Computed values

CdZn4Se4Te in R3m, -0.8% biaxial strain in the (11-20) plane; DFT-PBEsol (remark: without LO-TO splitting); maximum zone-center phonon frequency (no LO-TO splitting): 232 cm^-1
trigonal TlInMo2O8 in P-3m1, No. 164; DFT-r2SCAN (remark: without LO-TO splitting); maximum zone-center phonon frequency (no LO-TO splitting): 981 cm^-1
Zr2Hf2CoIrSi4 in C222, on the lattice of Zr2Ta2CoIrSi4; MACE-MPA-0 (machine-learned potential) (remark: without LO-TO splitting); maximum zone-center phonon frequency (no LO-TO splitting): 561 cm^-1
trigonal BaLuO6I in P312, No. 149, (0001) plane strained biaxially by +3%; DFT-r2SCAN (remark: without LO-TO splitting); maximum zone-center phonon frequency (no LO-TO splitting): 671 cm^-1